DFT results

isolated Sb atom adsorbed at the B-type ledge of Ru(0001) (triangular microfacet geometry); RPBE (remark: the same calculation in r2SCAN+rVV10 missed its lab check on barriers); upper-terrace surface diffusion activation energy, hop mechanism: 0.214 eV; diffusion barrier for hopping along the lower step edge: 0.449 eV; activation energy for hopping down over the step edge, starting at the upper edge: 0.609 eV; Ehrlich-Schwoebel (ES) barrier, hopping mechanism, as descent saddle minus terrace saddle: 0.437 eV; Ea for step descent by exchange (initial state at the upper step edge): 0.928 eV; step-edge (Ehrlich–Schwoebel) barrier for interlayer exchange, descent saddle minus terrace saddle: 0.756 eV